Simulation summary

CCSD(T)//ωB97X-D3(BJ) predicts that the gas-phase dissociation GaMe(nPr) → Ga(nPr) + CH3 (remark: not checked against measurements) has a bond dissociation energy at 0 K of 1.43 eV.
B2GP-PLYP-D3(BJ)//ωB97X-D3(BJ) gives the gas-phase dissociation AlMe(SMe) → Al(SMe) + CH3 (remark: not checked against measurements) a bond dissociation energy at 0 K of 1.70 eV.
ωB97M-V//ωB97X-D3(BJ) predicts that cleavage of the SiBrI–F bond in gas-phase SiFBrI (remark: not checked against measurements) has a bond dissociation energy at 0 K of 4.56 eV.
PBE0-D3(BJ)//ωB97X-D3(BJ) gives the gas-phase dissociation ScH(NHMe)2 → Sc(NHMe)2 + H (remark: not checked against measurements) a bond dissociation energy at 0 K of 3.02 eV.